First-principles data

hafnium nickel nitride Hf8Ni4N (Imma), (010) surface plane, spin-unpolarized | r2SCAN meta-GGA | surface formation energy 2.27 J/m2
hcp Gd (P63/mmc), (0001) surface | r2SCAN meta-GGA | surface formation energy 0.91 J/m2
barium magnesium phosphide BaMg2P2 (P-3m1), (10-12) surface plane | r2SCAN+rVV10 | surface formation energy 0.85 J/m2
Fe-Zn compound Fe13Zn3 (Amm2), (100) surface plane | r2SCAN meta-GGA | surface formation energy 2.02 J/m2
Zn2SiO4-III (011) (Pnma) | r2SCAN+rVV10 | surface formation energy 1.03 J/m2
Hg-Bi compound HgBi2 (P-3m1), (01-12) surface plane | r2SCAN meta-GGA (remark: perhaps lowered by a distortion) | surface formation energy 0.28 J/m2
Nb-W-Mo compound Nb4W2Mo3 (P-3m1), (01-13) surface plane | r2SCAN meta-GGA | surface formation energy 2.87 J/m2
sodium titanium oxide NaTi8O13 (R-3), (12-32) surface plane | r2SCAN meta-GGA (remark: perhaps lowered by a distortion) | surface formation energy 1.02 J/m2